## BiSb3Se2Te4 [Pm], isolated sheet, 1 layer
PBE+D3(BJ) results
remark: doubtful
hole mass (harmonic mean over directions): 0.235 m_e

## Ag2SrGe2 [I4/mmm], Ba_Sr, 1 in 5
MS2 results
remark: doubtful: it includes the strain energy of another functional's geometry
substitution energy: 0.03 eV

## Pd6GeSi2 [P3], neutral Si vacancy (site 1 of 2), 27-atom cell, from the pure elements
r2SCAN+rVV10 results
remark: doubtful: it includes the strain energy of another functional's geometry
formation energy: 2.85 eV

## PdCoGe2 [Pmn2_1]
DFT (PBE) results
density of states within about 0.2 eV of the Fermi level: 0.371 states/eV per atom

## Ga4In4S3Se5 [Pm]
PET-OMAD-S+D3(BJ) (machine-learned potential) results
volume: 24.2 Å³ per atom

## Zn2CdMgO4 [Amm2]
DFT (PBEsol) results
volume: 13.5 Å³ per atom

## Zr3HfO8 [P-42m]
SevenNet-0 (machine-learned potential) results
volume: 11.6 Å³ per atom

## SnSSe [Cm], isolated sheet, 1 layer
PBE+D3(BJ) results
remark: doubtful
hole mass (harmonic mean over directions): 0.428 m_e

## GaAlO3 [R3m], sheet, 3 layers
PBE+D3(BJ) results
mean distance to the nearest neighbour: 1.841 Å
height between the outermost atoms: 18.19 Å
mean spacing of the layers: 6.883 Å

## PbCdSSe [R3m], (11-20) facet, 8.1 Å film
HSE06@PBE results
electron affinity: 3.40 eV

## Fe3NiB2 [Cmcm]
DFT (PBEsol) results
lattice constant a: 7.000 Å
lattice constant b: 7.145 Å
lattice constant c: 4.139 Å

## GaAlIn2N4 [Pm], neutral In_Ga, 32-atom cell
HSE06@PBE results
calculated widest gap near the Fermi level: 2.075 eV
calculated gap between filled and empty levels: 2.075 eV